Computed values

O incorporated on the N sublattice (O(N)) in beta-Si3N4 [P6_3/m] (N site with Si coordination number 3 and average bond distance 1.74 Å, supercell moment 1 μB for charge -2, 0 μB for charge -3, metastable atomic arrangement for charge -2) was studied in HISS (remark: it has rearranged away from the named sites; one charge is never the lowest (negative U); such values missed their lab check), where its Eem for electron capture at q = -2 (vertical, if radiative) equals 1.42 eV, its vertical optical ionization energy, electron to the conduction band, initial charge state -3 equals 3.47 eV, its vertical emission energy for recombination of a valence band hole with the defect in charge state -3 equals 3.15 eV and its vertical photoionisation energy for hole release from charge state -2 equals 5.21 eV.